Simulation summary

rev-vdW-DF2 gives an adsorbed Pt 5-mer on clean rutile-type TiO2(110) (minimum-energy configuration found, non-reacted with the surface) (remark: the same calculation in r2SCAN+rVV10 missed its lab check; depends on the slab's thickness) an energy per atom to break the cluster up completely into isolated adatoms on the surface of 1.61 eV, an E_detach (one atom to an isolated adatom) of 2.17 eV, an energy per atom above the bulk-metal reference of 1.76 eV and a reaction energy for dissociation into adsorbed fragments of 3 and 2 atoms of 2.92 eV.
PBEsol predicts that the band of the bend of OH bonded to Mg and Si (one mode per cell) at the reacting site after the step O-SiMe3* + MgCp2 → O-Mg(C5H5)* + Si(C5H5)Me3 (earlier: SiMe3(NMe2) binds at O-H and loses NMe2 as HNMe2) on α-cristobalite SiO2(101) with a single-silanol density of 4.9 nm⁻² (lateral cell size 1.6 nm²) (remark: not checked against measurements; the product may have lower forms; rough, from few k-points) has a total in-plane IR intensity per cell (both components added) of 400 km/mol.